Simulation summary

r2SCAN+rVV10 gives an O atom (in C4H11O3Si; bonded to H and Si; accepting an H bond from O) of the adsorbed product of the step O-Si(OEt)3* + H2O → O-Si(OH)(OEt)2* + EtOH (earlier: Si(OEt)4 binds at O-H and loses OEt as EtOH) on α-cristobalite SiO2(101) with 4.9 Q³ silanols/nm² (coverage 0.61 per nm²) (remark: the product may have lower forms) a bond length O-H of 0.96 Å, a bond length O-Si of 1.64 Å, a hydrogen-bond length from H to its acceptor (accepted from O) of 1.69 Å and a height above the adsorbate-free surface's top heavy atom of 1.1 Å.